Calculated properties

N₄NiWZr (Imma)
functional: DFT (r2SCAN)
net moment: 0.0 μB per atom

AgNi₃Pd₄ (P4/mmm)
functional: DFT (r2SCAN)
energy of formation: 0.0 eV per atom

B₄CrMnNb₂SiV₄ (P4/mcc)
functional: DFT (r2SCAN)
density: 6.57 g/cm³
energy above competing phases: 60 meV/atom
cohesive energy: 5.88 eV/atom
states at Fermi level: 0.37 per eV per atom

AlGaLa(0001) surface (P6/mmm)
functional: DFT (r2SCAN)
surface energy: 1.3 J/m²

Cu₄S₃Zn (C2)
functional: DFT (r2SCAN)
energy of formation: -0.4 eV per atom

CoF₆Mn (C2/c)
functional: r2SCAN+U
density: 3.86 g/cm³
energy above competing phases: 40 meV/atom

CuF₅Mo (C2/c)
functional: r2SCAN+U
volume: 14 Å³ per atom

LiMn2Al (F-43m)
functional: DFT (r2SCAN)
bulk modulus: 60 GPa

Ca₃O₅Ru (P4/mbm)
functional: DFT (r2SCAN)
density: 4.30 g/cm³
energy above competing phases: 53 meV/atom
cohesive energy: 5.50 eV/atom
states at Fermi level: 0.11 per eV per atom

CrRu₃(101̄0) surface (P6₃/mmc)
functional: DFT (r2SCAN)
surface energy: 2.7 J/m²

CCr₃Ge (Cmcm)
functional: DFT (PBEsol)
density: 7.34 g/cm³
energy above competing phases: 41 meV/atom
states at Fermi level: 0.95 per eV per atom

Mg3O2(TeO3) (P21)
functional: r2SCAN+rVV10
volume: 12 Å³ per atom